Simulation summary

| Formula | Space group | Functional | Remark | Result |
|---|---|---|---|---|
| rhombohedral BaMn<sub>3</sub>C<sub>4</sub>O<sub>12</sub> | R32 | r²SCAN+U shifted to the HSE06 gap | - | refractive index perpendicular to the c axis at 589 nm 1.79; index of refraction for c-polarized light (589 nm) 1.61 |
| orthorhombic Ta<sub>2</sub>TeS<sub>3</sub> | Imm2 | r²SCAN+rVV10 | - | Re(ε) at 633 nm 7.0; imaginary part of the dielectric function at 633 nm 2.1 |
| Sr6PN2I3 | C2/m | r²SCAN with spin–orbit coupling | - | electronic band gap at the r2SCAN+SOC level 2.11 eV |
| CaFeSi3 | I4mm | DFT (r2SCAN) | - | Ca-site V<sub>zz</sub> 1.41 ×10²¹ V/m²; asymmetry parameter of the electric field gradient at Ca 0.03; Ca quadrupolar coupling magnitude 1.39 MHz; frequency of the uppermost Ca NQR line 0.298 MHz; Fe-site V<sub>zz</sub> -0.88 ×10²¹ V/m²; asymmetry parameter of the electric field gradient at Fe 0.46 |
| rhombohedral PtBaF<sub>6</sub> | R-3 | hybrid DFT (HSE06) | - | calculated band-gap energy 4.92 eV |
| orthorhombic ULiNa<sub>2</sub>Se<sub>4</sub> | Fmmm | DFT (r2SCAN) | - | distance to the convex hull 28 meV atom⁻¹; E<sub>coh</sub> 3.83 eV per atom; ρ 5.21 g/cc; ΔE<sub>f</sub> with SOC -1.429 eV per atom |
| tetragonal AlZn<sub>2</sub>NaSe<sub>4</sub> | I-42m | r²SCAN+rVV10 | - | energy separation between the two highest valence bands 0.08 eV |
| melilite-type Be<sub>2</sub>Sm<sub>2</sub>GeO<sub>7</sub> | - | DFT (r2SCAN) | - | C<sub>11</sub> 288 GPa; C<sub>12</sub> 123 GPa; C<sub>13</sub> 96.0 GPa; C<sub>33</sub> 270 GPa; C<sub>44</sub> 79.6 GPa; C<sub>66</sub> 97.9 GPa |
| tetragonal Ag<sub>3</sub>La<sub>2</sub>Ba | P4/mmm | DFT (r2SCAN) | - | number of 4d electrons per silver atom in filled states 9.8; mean energy of the filled silver 4d states measured from the Fermi level -5.01 eV |
| orthorhombic CrAsO<sub>4</sub> | Pnma | r²SCAN+U shifted to the HSE06 gap | - | static index of refraction (electronic only) 1.95; clamped-ion dielectric permittivity ε(∞) 3.79; RI at 589 nm 1.99; long-wavelength birefringence 0.047; Δn(589 nm) 0.051; Abbe number (ν<sub>d</sub>) 33 |
| monoclinic C<sub>24</sub>H<sub>30</sub>CdN<sub>4</sub>O<sub>10</sub>S<sub>2</sub> | C2 | r²SCAN+rVV10 | - | atomic volume 9.3 Å^3/atom |
| Pd5Ga3 | Cmmm | DFT (r2SCAN) | metallic, and in good metals electrons carry most of the heat | ratio of bulk to shear moduli (K/G) 3.18; longitudinal speed of sound 4.71 km/s; transverse wave speed c<sub>T</sub> 2.22 km/s; average acoustic velocity 2.50 km/s; Debye temp. 304 K; minimal lattice thermal conductivity (k<sub>min</sub>) 0.85 W/mK |